DFT results

tetragonal VNb2 (space group I4/mmm, #139); LDA; bulk elastic modulus: 192 GPa
orthorhombic Ca2CdSe3 (space group Immm, #71); PBEsol; bulk elastic modulus: 47 GPa
orthorhombic Ta2TiWSi4 (space group Pmm2, #25); PET-OMAD-S (machine-learned potential); bulk elastic modulus: 182 GPa
HfNi2Si2 (space group I4/mmm); r²SCAN; bulk elastic modulus: 191 GPa
Pd3In2Ge (space group P6/mmm); MACE-MPA-0 (machine-learned potential); bulk elastic modulus: 94 GPa
cubic Ti4N (space group Pm-3m, #221); PET-OMat-S (machine-learned potential); bulk elastic modulus: 152 GPa
CaZrH6 (space group Fm-3m); PET-MAD-S 1.6 (machine-learned potential); bulk elastic modulus: 28 GPa
rhombohedral LuCuO2 (space group R-3m, #166); PBEsol; bulk elastic modulus: 135 GPa
A15 Mo3Ga; PBEsol; bulk elastic modulus: 249 GPa
trigonal Sn7Ge3PbSi (space group P3m1, #156); PET-MAD-S 1.6 (machine-learned potential); bulk elastic modulus: 46 GPa
tetragonal LaAl2Sb (space group P4/mmm, #123); MACE-MPA-0 (machine-learned potential); bulk elastic modulus: 60 GPa
monoclinic La3FeRu2Co6 (space group C2/m, #12); SevenNet-0 (machine-learned potential); bulk elastic modulus: 96 GPa
AlTiPt6 (space group P4/mmm); PBEsol; bulk elastic modulus: 260 GPa
monoclinic Sn3PbO8 (space group Pm, #6); PBEsol; bulk elastic modulus: 115 GPa
monoclinic Na2CaCl4 (space group C2/m, #12); PBEsol; bulk elastic modulus: 20 GPa
Cs3LaY2S6 (space group Cm); PBEsol; bulk elastic modulus: 42 GPa